With GGA-PBEsol, we obtain for orthorhombic Mg$_{3}$ZnO$_{4}$ [Imm2] an energy of formation of -2.4 eV/atom.

Calculations on orthorhombic Na$_{2}$ZnCl$_{4}$ [Cmmm] with r²SCAN yield an energy of formation of -1.8 eV/atom.

Calculations on orthorhombic Mg$_{3}$HfZr$_{2}$Ir$_{3}$Al$_{3}$ [Imm2] with HSE yield an energy of formation of -0.8 eV/atom.

With r2SCAN+D3(BJ)-ATM, we obtain for tetragonal Y$_{4}$AgAl$_{3}$ [I4/mmm] an energy of formation of -0.4 eV/atom.

With DFT-LDA, we obtain for La6SbAs2Te3 [C2/m] (remark: doubtful: it includes the strain energy of another functional's geometry) an energy of formation of -1.5 eV/atom.

Calculations on orthorhombic Ga$_{2}$Al$_{2}$As$_{3}$Sb [Amm2] with PET-MAD-S 1.6 (machine-learned potential) yield an energy of formation of -0.4 eV/atom.

With MACE-MPA-0 (machine-learned potential), we obtain for tetragonal SrAl$_{2}$PtPb [I4mm] an energy of formation of -0.6 eV/atom.

Calculations on monoclinic LiC$_{2}$Se$_{2}$ [C2/m] with GGA-PBEsol yield an energy of formation of 0.1 eV/atom.